Formula, Case, Method, Remark, Smallest bonded O–Cu distance [angstrom], Distance from O to its farthest bonded Cu neighbor [angstrom], Distance from surface O to the bonded Zn atom of the adsorbate [angstrom]
clean Cu₂O(111) surface, "surface O atom (bonded to 3 Cu, and to Zn of the adsorbate; 0.3 Å below the adsorbate-free surface's top heavy atom) beside reacted ZnEt2 (split into C2H5Zn (on Cu and O) and C2H5O (with O from the slab, with no bond to the surface)), coverage 0.81 × 10¹⁴ cm⁻²", r²SCAN+rVV10, "another termination may be more stable; the surface is metastable, as it has a lower form; includes a rearrangement of the slab; other products may be lower", 1.84, 1.96, 2.03